Compound, Space group, System, Functional, Remark, Bulk elastic modulus [GPa], expt.
Cs4MgCdPb2, C2/m, -, PET-MAD-S 1.6+D3(BJ) (machine-learned potential), -, 9, -
PbTaNO2, P4/mmm, -, PBEsol, -, 215, -
Mg2TiAl, P4/mmm, -, r²SCAN, -, 75, -
Co4NiCu5, P3m1, -, MACE-MPA-0 (machine-learned potential), -, 159, -
TiSnTaSe6, P3m1, -, r2SCAN+rVV10, -, 38, -
bct Sn, I4/mmm, -, r²SCAN, -, 51, "bulk modulus = 56.65 GPa (body-centered tetragonal, high-pressure phase, extrapolated to zero pressure, diamond anvil XRD)"
Ca2Au2Cd3, C2/m, -, PET-MAD-S 1.6 (machine-learned potential), -, 56, -
Ba2NbMoO6, Fm-3m, -, MACE-MPA-0 (machine-learned potential), not the ground state, 144, -
YSc2SnC, P4/mmm, -, vdW-DF2, -, 84, -
RbLiHgTe2, I-4m2, lattice parameters set to CsLiHgTe2 values, LDA, -, 19, -
CdGeS2, P4/mmm, -, GAM, -, 56, -
Ti2WAl, P4/mmm, -, r²SCAN, -, 153, -
TaW2N3, R32, -, HSE06, -, 403, -
Nb3Si5C8, P3m1, -, SevenNet-l3i5 (machine-learned potential), -, 194, -
Mg2SnSiN4, Aem2, -, PET-OMat-S (machine-learned potential), -, 135, -
LaPt5As, P4/mmm, -, r²SCAN, -, 170, -